Calculated properties

- ZnMgTe$_{2}$ (I-42d, No. 122), (110) biaxial strain, ε = -0.5%: HSEsol+SOC min. optical phonon freq. at Γ (imag. as negative) 54.67 cm^-1
- TiPbSc$_{2}$O$_{6}$ (R3, No. 146): HSE06 min. optical phonon freq. at Γ (imag. as negative) 76.94 cm^-1
- InAuBa (P-6m2, No. 187), using the BaPdIn cell parameters: r²SCAN min. optical phonon freq. at Γ (imag. as negative) 55.43 cm^-1
- indium orthovanadate-III, (100) biaxial strain, ε = +0.75%: PBEsol total energy per atom referenced to zero strain 0.527 meV per atom, average in-plane stress (tensile positive) 0.828 GPa
- Sr2PdAgN (P4/mmm): r²SCAN theoretical density 5.959 g/cc, avg. NN distance r$_{NN}$ 2.523 Å, lattice constant a 5.316 Å, unit-cell parameter c 3.979 Å, average nearest-neighbor distance at the 2-coordinate Pd site 1.990 Å
- Li2BaHfO4 (I-42m): DD-RSH-CAM calculated band-gap energy 7.16 eV
- WBa$_{2}$O$_{5}$ (Pnma, No. 62), +2.4% axial strain in the [100] direction: PBEsol volume per atom 15.2 Å^3/atom
- Hf$_{4}$GeC$_{2}$P (P-6m2, No. 187): PET-OMAD-S (machine-learned potential) formation energy from the elements -1.05 eV atom⁻¹
- Cs$_{2}$GeP$_{2}$ (Ibam, No. 72), (100) biaxial strain, ε = -1.2%: PBEsol min. optical phonon freq. at Γ (imag. as negative) 40.86 cm^-1
- Ni$_{2}$FeGe (Fm-3m, No. 225): MACE-MPA-0 (machine-learned potential) (remark: without LO-TO splitting) highest Γ-point phonon frequency 206 cm^-1
- In2Ga2P3As (Fmm2): HSE06 calculated band-gap energy 1.42 eV
- MgCd2S3 (P3m1), +3.6% biaxial strain in the (0001) plane, other dimensions held: HSE06@PBE calculated band-gap energy 2.35 eV
- ZnBeI$_{2}$Br$_{2}$ (C2, No. 5): rVV10 (remark: doubtful) hole effective mass (harmonic mean over directions) 1.139 m_e
- half-Heusler IrTaGe: mBJ electron effective mass m* 0.29 m_e
- Zn$_{2}$CdCaS$_{4}$ (Amm2, No. 38), +0.75% axial strain in the [100] direction: PET-MAD-S 1.6 (machine-learned potential) volume per atom 23.6 Å^3/atom
- HfNb2Au9 (P-3m1), on the lattice of Nb2VAu9: LDA (remark: doubtful: a missing or small moment may come from starting with too little spin, or none) mean density of states in a window of roughly ±0.4 eV centred on E$_{F}$ 1.406 states/eV per atom
- Li4Ag3AuS4 (C2/m): r²SCAN electron effective mass m* 0.52 m_e
- Be$_{2}$Cd$_{2}$SSe$_{3}$ (P3m1, No. 156): PBEsol bulk elastic modulus 63 GPa
- AuCuPd$_{2}$V$_{6}$ (Amm2, No. 38), -3% axial strain in the [001] direction: r²SCAN volume per atom 13.8 Å^3/atom
- HP-Bi2O3 (P31c), +1.6% biaxial strain in the (0001) plane, other dimensions held: r²SCAN direction-averaged optical dielectric constant 6.150, n$_{avg}$ (long-wavelength limit, mean over directions) 2.480, birefringence (n$_{e}$ − n$_{o}$) 0.054; vs expt.: unstrained Bi2O3 (cubic): refractive index 2.42 (at 589 nm)
- Ga$_{2}$ZnSiP$_{4}$ (I-42m, No. 121): PBEsol volume per atom 19.4 Å^3/atom
- GaMg$_{2}$Ge (C2, No. 5): r²SCAN mean density of states in a window of roughly ±0.4 eV centred on E$_{F}$ 0.179 states/eV per atom, highest Γ-point phonon frequency of the simulation cell 289.2 cm^-1
- Nb$_{2}$Ca$_{4}$O$_{9}$ (P6$_{3}$/m, No. 176): r²SCAN min. optical phonon freq. at Γ (imag. as negative) -75.22 cm^-1, direction-averaged optical dielectric constant 3.639, n$_{avg}$ (long-wavelength limit, mean over directions) 1.908, birefringence (n$_{e}$ − n$_{o}$) -0.129
- CdCa$_{4}$Ba (P4/mmm, No. 123), (001) biaxial strain, ε = -1.5%: AM05 (remark: without LO-TO splitting) highest Γ-point phonon frequency 173 cm^-1
- SnAuAg$_{4}$ (C2, No. 5): PBEsol mean density of states in a window of roughly ±0.2 eV centred on E$_{F}$ 0.258 states/eV per atom
- PtIr$_{5}$ (Cmmm, No. 65): HSE12s (remark: without LO-TO splitting) highest Γ-point phonon frequency 211 cm^-1
- PdMn$_{2}$Nb$_{3}$ (P4/mmm, No. 123): PBEsol (remark: without LO-TO splitting) highest Γ-point phonon frequency 282 cm^-1
- chalcopyrite lithium indium disulfide: r²SCAN hole effective mass (harmonic mean over directions) 0.704 m_e
- LaGdCo6B4 (P6/mmm): PBEsol formation energy from the elements -0.47 eV atom⁻¹
- TaMoCN (Pmm2): r2SCAN+SOC mean density of states in a window of roughly ±0.2 eV centred on E$_{F}$ 0.092 states/eV per atom, intraband plasma frequency ω$_{p}$ (isotropic average) 1.946 eV
- Zr$_{2}$CO (R-3m, No. 166), under an applied pressure of 6 GPa: LDA volume per atom 11.8 Å^3/atom
- EuAuGe (P-6m2): PBEsol average Fermi velocity 1.542 10⁵ m/s, DOS spin polarization near E$_{F}$ 80.09 %, largest atomic spin magnetic moment 6.727 μB